HSE06 hybrid DFT predicts that a Ge atom occupying a S lattice site in 1T-hafnium(IV) sulfide [P$\bar{3}$m1] has a transition level above valence band (0/-1) of 1.42 eV and a transition level below conduction band (0/-1) of 0.42 eV.
DD-r2SCAN gives Rh on Hf's site in monoclinic HfO2 [P21/c] (net spin 1 μB at charge -2 and 0 μB at charge -3, in a metastable form at charge -2) a transition level above valence band (-2/-3) of 4.78 eV and a transition level below conduction band (-2/-3) of 1.80 eV.
HSEsol predicts that a Mg atom occupying a Ga lattice site in β-gallium sesquioxide (energetically preferred configuration in each charge state) (remark: not checked against measurements) has a transition level above valence band (0/-1) of 0.71 eV, a pressure coefficient of the transition level's height above the valence band (0/-1) of -5 meV/GPa and a pressure coefficient of the transition level's depth below the conduction band (0/-1) of 49 meV/GPa. In the lab, Ga2O3 (β, C2/m) shows a defect level above the valence band of 1.05 eV (for Mg, acceptor, peak specific to Mg doping, approximate, PICTS).
G0W0 from r2SCAN + r2SCAN relaxation energies gives a substitutional Zr impurity in diamond cubic elemental silicon [Fd$\bar{3}$m] (remark: not converged with the cell's size; less sure for a partly filled d or f shell; not checked against measurements) a transition level above valence band (+1/0) of 0.15 eV.
DD-RSH-CAM predicts that interstitial F in Si2CN4 [Aea2] (remark: a lower state may be missing; the guest may have taken a host atom's site; this method missed its lab check) has a transition level above valence band (0/-1) of 2.77 eV and a transition level below conduction band (0/-1) of 4.70 eV.
G0W0 from r2SCAN + r2SCAN relaxation energies gives Pd on Ge's site in diamond-cubic Ge [Fd-3m] (remark: an unsure finite-size correction; spin-orbit coupling matters here, and is left out; less sure for a partly filled d or f shell; not converged with the cell's size; not checked against measurements) a transition level above valence band (0/-1) of 0.50 eV.
HSE06 hybrid DFT predicts that Se_ad on free-standing ML GaSe (remark: the same atoms are lower as another defect; such values missed their lab check) has a transition level above valence band (+1/0) of 0.30 eV, a transition level below conduction band (+1/0) of 2.55 eV, a transition level relative to the vacuum level (+1/0) of -6.01 eV, a transition level above valence band (0/-1) of 2.72 eV, a transition level below conduction band (0/-1) of 0.12 eV and a transition level relative to the vacuum level (0/-1) of -3.59 eV.
DD-r2SCAN gives the Si-vacancy pair (Si$_\text{Ga}$–V$_\text{In}$) in monoclinic indium gallium zinc oxide [P2/m] (no cation disorder, lowest-energy defect geometry at each charge) (remark: not checked against measurements) a transition level above valence band (-1/-2) of 1.90 eV, a pressure coefficient of the transition level's height above the valence band (-1/-2) of -6 meV/GPa and a pressure coefficient of the transition level's depth below the conduction band (-1/-2) of 29 meV/GPa.
r2SCAN+rVV10 predicts that Hf adatom on free-standing monolayer 2H-MoS$_{2}$ (remark: the same atoms are lower as another defect; such values missed their lab check) has a transition level above valence band (+2/+1) of -0.08 eV, a transition level below conduction band (+2/+1) of 1.85 eV, a transition level relative to the vacuum level (+2/+1) of -6.24 eV, a transition level above valence band (+1/0) of 0.88 eV, a transition level below conduction band (+1/0) of 0.89 eV and a transition level relative to the vacuum level (+1/0) of -5.28 eV.
r2SCAN+rVV10 gives isolated bismuth adatom on an unsupported phosphorene monolayer (remark: such values missed their lab check) a transition level above valence band (+1/0) of 0.38 eV, a transition level below conduction band (+1/0) of 0.65 eV, a transition level relative to the vacuum level (+1/0) of -4.81 eV, a transition level above valence band (0/-1) of 1.20 eV, a transition level below conduction band (0/-1) of -0.17 eV and a transition level relative to the vacuum level (0/-1) of -4.00 eV.
DD-RSH-CAM predicts that a Ga atom occupying an Y lattice site in trigonal yttrium oxide fluoride (remark: the host's gap may be too wide) has a transition level above valence band (0/-2) of 6.42 eV and a transition level below conduction band (0/-2) of 2.10 eV.
DD-RSH-CAM predicts that a Rh atom occupying a Ga lattice site in zinc blende gallium monoarsenide (remark: spin-orbit coupling matters here, and is left out; less sure for a partly filled d or f shell; a charge may not be stable) has a transition level above valence band (-1/-2) of 1.30 eV and a transition level below conduction band (-1/-2) of 0.27 eV.
HSE06 hybrid DFT gives a Si atom occupying an Al lattice site in yttrium aluminum garnet (Y$_{3}$Al$_{5}$O$_{12}$) (Wyckoff 24d, CN = 4 (O), d$_{avg}$ = 1.77 Å) (remark: the host's gap may be too narrow; this method missed its lab check) a transition level above valence band (+1/0) of 6.01 eV and a transition level below conduction band (+1/0) of 0.28 eV.
G0W0 from r2SCAN + r2SCAN relaxation energies predicts that Pt on Ge's site in GeSi3 [P-4m2] (an ordered alloy) (remark: spin-orbit coupling matters here, and is left out; less sure for a partly filled d or f shell; not converged with the cell's size; not checked against measurements) has a transition level above valence band (+1/0) of 0.27 eV.
r2SCAN+rVV10 predicts that in-plane W_Se + V_Se pair in a suspended 2H-WSe$_{2}$ monolayer (remark: such values missed their lab check) has a transition level above valence band (+2/+1) of -0.62 eV, a transition level below conduction band (+2/+1) of 2.32 eV, a transition level relative to the vacuum level (+2/+1) of -5.96 eV, a transition level above valence band (+1/0) of 0.21 eV, a transition level below conduction band (+1/0) of 1.49 eV and a transition level relative to the vacuum level (+1/0) of -5.14 eV.
HSEsol gives a Bi atom occupying a Zn lattice site in B4 zinc monoxide (energetically preferred configuration in each charge state) (remark: not checked against measurements) a transition level above valence band (+2/+1) of 0.31 eV, a pressure coefficient of the transition level's height above the valence band (+2/+1) of -14 meV/GPa and a pressure coefficient of the transition level's depth below the conduction band (+2/+1) of 29 meV/GPa.